With r2SCAN, we obtain for Pb₂CrSe₂Te (P3m1, No. 156) a DOS within ~0.2 eV of E_F of 0.293 states/eV per atom, a spin polarization ratio near the Fermi energy of -2.80 % and a largest on-site spin moment of 3.376 μ_B. Calculations on rocksalt CdTe with r2SCAN yield a DOS within ~0.2 eV of E_F of 0.339 states/eV per atom, an avg. Fermi velocity v_F of 5.101 10⁵ m/s, a G_H of 22.49 GPa, an E_Hill of 59.21 GPa, an elastic stiffness coefficient c11 of 91.06 GPa and an elastic stiffness coefficient c12 of 35.17 GPa. Experimentally, CdTe (F-43m) has a shear modulus of 14.2 GPa and a Young's modulus of 38.1 GPa (literature aggregate value). Calculations on TiOF (R3̄m, No. 166) (+1% biaxial strain in the (0001) plane) with PBE yield a DOS within ~0.2 eV of E_F of 0.711 states/eV per atom, a spin polarization ratio near the Fermi energy of 97.72 % and a largest on-site spin moment of 0.810 μ_B. Calculations on WAlN (P4/nmm, No. 129) with optB88-vdW yield a DOS within ~0.2 eV of E_F of 0.279 states/eV per atom. With PBE, we obtain for Ba₂GaSbO₆ (P4/mmm, No. 123) (on the lattice of Ba2InSbO6) (remark: doubtful) a DOS within ~0.2 eV of E_F of 0.035 states/eV per atom. Calculations on Cu₃PSb (Pmm2, No. 25) with WC (remark: doubtful) yield a DOS within ~0.2 eV of E_F of 0.345 states/eV per atom. Calculations on Co₃Ni₄Cu (P3m1, No. 156) (-3% biaxial strain in the (10-10) plane, other dimensions held) with PBEsol yield a DOS within ~0.2 eV of E_F of 1.071 states/eV per atom, a spin polarization ratio near the Fermi energy of -70.41 %, a largest on-site spin moment of 1.622 μ_B, a strain energy per atom of 33.74 meV atom⁻¹ and a mean in-plane stress σ_∥ (positive = tensile) of -18.43 GPa. Calculations on Sn₅Si₃ (P3m1, No. 156) with LAK yield a DOS within ~0.2 eV of E_F of 0.115 states/eV per atom. Calculations on Ta₂Nb₃N₅ (P6̄m2, No. 187) (-0.8% biaxial strain in the (0001) plane) with PBEsol yield a DOS within ~0.2 eV of E_F of 0.076 states/eV per atom, a strain energy per atom of 3.575 meV atom⁻¹ and a mean in-plane stress σ_∥ (positive = tensile) of -6.536 GPa. Calculations on LiCaAgAl (F4̄3m, No. 216) (at 5 GPa) with r2SCAN yield a DOS within ~0.2 eV of E_F of 0.492 states/eV per atom and an avg. Fermi velocity v_F of 5.097 10⁵ m/s. With revPBE, we obtain for Pt a DOS within ~0.2 eV of E_F of 1.847 states/eV per atom and an avg. Fermi velocity v_F of 4.201 10⁵ m/s. With LDA, we obtain for CuGaSi (P4/nmm, No. 129) (-4.5% biaxial strain in the (001) plane) a DOS within ~0.2 eV of E_F of 0.269 states/eV per atom and a mean in-plane stress σ_∥ (positive = tensile) of -3.184 GPa. With LDA, we obtain for Mn₃Fe₃GaGe (P4mm, No. 99) (+2.25% biaxial strain in the (001) plane) a DOS within ~0.2 eV of E_F of 1.017 states/eV per atom, a spin polarization ratio near the Fermi energy of -6.30 % and a largest on-site spin moment of 2.404 μ_B. Calculations on Co₂Ni₂GeSi₃ (Pm, No. 6) (-1.5% biaxial strain in the (001) plane) with PBE yield a DOS within ~0.2 eV of E_F of 0.378 states/eV per atom, a strain energy per atom of 5.321 meV atom⁻¹ and a mean in-plane stress σ_∥ (positive = tensile) of -4.610 GPa. Calculations on InLiO (P4/mmm) with LDA yield a DOS within ~0.2 eV of E_F of 0.154 states/eV per atom. With PBEsol, we obtain for FeNi₂Ge (P4/mmm, No. 123) (+1% biaxial strain in the (001) plane) (remark: not the ground state) a DOS within ~0.2 eV of E_F of 0.765 states/eV per atom, an avg. Fermi velocity v_F of 2.107 10⁵ m/s, a spin polarization ratio near the Fermi energy of -61.15 %, a largest on-site spin moment of 2.099 μ_B, a strain energy per atom of 2.115 meV atom⁻¹ and a mean in-plane stress σ_∥ (positive = tensile) of 2.931 GPa. With PBEsol, we obtain for CuHg3 (Fm-3m) a DOS within ~0.2 eV of E_F of 0.335 states/eV per atom, an avg. Fermi velocity v_F of 10.43 10⁵ m/s and an energy per atom referenced to the Pm3̄m structure of 30.35 meV atom⁻¹. Calculations on Ta₂NbSi₆ (C222, No. 21) (+6.75% shear strain between [100] and [001]) with rSCAN yield a DOS within ~0.2 eV of E_F of 0.362 states/eV per atom. Calculations on NiHf2 (Fm-3m) with r2SCAN yield a DOS within ~0.2 eV of E_F of 1.443 states/eV per atom and an avg. Fermi velocity v_F of 2.486 10⁵ m/s. Calculations on NiAl3 (R-3m) with r2SCAN yield a DOS within ~0.2 eV of E_F of 0.292 states/eV per atom and an avg. Fermi velocity v_F of 7.016 10⁵ m/s. With SCAN, we obtain for SbBN₂ (P3m1, No. 156) a DOS within ~0.2 eV of E_F of 0.223 states/eV per atom and an avg. Fermi velocity v_F of 4.623 10⁵ m/s. With r2SCAN, we obtain for TiPd₃ (Pm3̄m, No. 221) (on the lattice of TiRh3) (remark: doubtful) a DOS within ~0.2 eV of E_F of 0.292 states/eV per atom. With RPBE+U, we obtain for La₂FeAlO₆ (P4/mmm, No. 123) (at 3 GPa) a DOS within ~0.2 eV of E_F of 0.026 states/eV per atom, a spin polarization ratio near the Fermi energy of -2.79 % and a largest on-site spin moment of 4.341 μ_B. With PBEsol, we obtain for Ta (Im-3m) a DOS within ~0.2 eV of E_F of 1.340 states/eV per atom and an avg. Fermi velocity v_F of 5.959 10⁵ m/s.